We ran PBE on an orthorhombic HgMg₂SeTe₂(100) slab (space group Imm2, no. 44) (4.5 Å thick film) and found that its electron affinity is 3.63 eV. When a zincblende gallium antimonide(110) slab (space group F-43m, no. 216) (17.3 Å thick film) is calculated with HSE06, the electron affinity is 3.75 eV. In the lab, it shows an electron affinity of 4.06 eV (single crystal, (110) face, photoelectric threshold minus gap). We ran PBE+D3(BJ) on a two-dimensional (2D) nanosheet of 1T-hafnium diselenide (space group P-3m1, no. 164) (N = 2 layers) and found that its electron affinity is 5.02 eV. We ran PBE+D3(BJ) on a trigonal ordered MgS₀.₅Se₀.₅(11-20) slab (space group P3m1, no. 156) (6.2 Å thick film) and found that its electron affinity is 3.28 eV. When a two-dimensional (2D) nanosheet of monoclinic ZrSnN₂Cl₂ (space group C2/m, no. 12) (N = 2 layers) is calculated with PBE, the electron affinity is 5.67 eV. We ran HSE06@PBE on the (110) surface of rock-salt NaCl (space group Fm-3m) (4.0 Å film) and found that its electron affinity is 1.81 eV. Measurements on NaCl (Fm-3m) find an electron affinity of 0.5 eV (single crystal, from Ag vacuum threshold minus Ag contact barrier, internal photoemission threshold). We ran HSE06 on a tetragonal ordered PbS₀.₅Se₀.₅(100) slab (space group P4/nmm, no. 129) (4.3 Å thick film) and found that its electron affinity is 3.00 eV. When a two-dimensional (2D) nanosheet of Ge₄H is calculated with PBEsol, the electron affinity is 4.04 eV. We ran TPSS on an orthorhombic ordered Sn₀.₅Si₀.₅O₂(010) slab (space group Cmmm, no. 65) (16.1 Å thick film) and found that its electron affinity is 5.51 eV. When a rhombohedral Al₂CS(11-20) slab (space group R3m, no. 160) (10.4 Å thick film) is calculated with HSE06@PBE, the electron affinity is 3.52 eV. We ran r2SCAN on a sheet of ZrNCl (space group R-3m) (1 layer) and found that its electron affinity is 4.75 eV. When a tetragonal In₂MoO₆(001) slab (space group P4₂/mnm, no. 136) (14.4 Å thick film) is calculated with r2SCAN, the electron affinity is 3.28 eV. We ran TPSS on a β-InGaO₃(100) slab (12.7 Å thick film) and found that its electron affinity is 4.69 eV. We ran PBE on the (010) surface of Cd2ZnSTe2 (space group Cm) (4.4 Å film) and found that its electron affinity is 3.46 eV. We ran PBE on the (010) surface of Ga2AlP3 (space group Imm2) (11.7 Å film) and found that its electron affinity is 4.32 eV. We ran r2SCAN+rVV10 on a sheet of MgSn2GeO4 (space group Pm) (1 layer) (remark: doubtful) and found that its electron affinity is 2.11 eV. When a two-dimensional (2D) nanosheet of monoclinic ScVAs₂Br₂ (space group Pm, no. 6) (N = 2 layers) is calculated with rev-vdW-DF2 (remark: doubtful), the electron affinity is 5.07 eV. We ran HSE06@PBE on a two-dimensional (2D) nanosheet of rhombohedral ordered GaSe₀.₅S₀.₅ (space group R3m, no. 160) (N = 3 layers) (remark: doubtful) and found that its electron affinity is 3.43 eV. When an orthorhombic ordered Si₀.₅Ge₀.₅(010) slab (space group Ama2, no. 40) (16.6 Å layer with hydrogen surface passivation) is calculated with PBE, the electron affinity is 3.80 eV. When a rhombohedral ordered Sc₀.₅In₀.₅N(11-20) slab (space group R-3m, no. 166) (6.6 Å thick film) is calculated with HSEsol, the electron affinity is 3.77 eV. When a gamma-lithium aluminate(001) slab (7.9 Å thick film) is calculated with PBEsol+D3, the electron affinity is 2.58 eV. When a w-indium nitride(11-20) slab (5.4 Å thick film) is calculated with r2SCAN, the electron affinity is 4.75 eV. Measurements on InN (P63mc) find an electron affinity of 5.8 eV (approximate value). We ran PBEsol on a two-dimensional (2D) nanosheet of ordered SiSe₀.₂₅S₁.₇₅ and found that its electron affinity is 3.30 eV. When a sheet of ZrSnS4 is calculated with PBEsol, the electron affinity is 6.33 eV. When the (110) surface of ZnCl2 (space group I-42d) (7.8 Å film) is calculated with PBEsol, the electron affinity is 3.83 eV. When a zincblende aluminum arsenide(110) slab (4.0 Å thick film) is calculated with LDA, the electron affinity is 3.97 eV. In the lab, AlAs (F-43m) shows an electron affinity of 3.5 eV (approximate value). When the (010) surface of M'-YTaO4 (space group P2/c) (5.5 Å film) is calculated with LDA, the electron affinity is 3.27 eV. We ran PBE+D3(BJ) on a two-dimensional (2D) nanosheet of monoclinic Hf₃S₄Se₂ (space group C2/m, no. 12) (N = 2 layers) and found that its electron affinity is 5.12 eV. When a monoclinic ordered Ge₀.₅Si₀.₅O₂(010) slab (space group P2₁/c, no. 14) (8.7 Å thick film) is calculated with r2SCAN, the electron affinity is 5.03 eV. We ran LDA on a two-dimensional (2D) nanosheet of monoclinic ordered Cd₀.₅Zn₀.₅Cl₂ (space group C2/m, no. 12) (1L) and found that its electron affinity is 4.07 eV. When a monoclinic InAlO₃(001) slab (space group C2/m, no. 12) (17.6 Å thick film) is calculated with PBE+D3(BJ), the electron affinity is 5.33 eV. We ran r2SCAN+rVV10 on a tetragonal Ga₃As₂P(100) slab (space group I-4m2, no. 119) (4.0 Å thick film) and found that its electron affinity is 3.61 eV.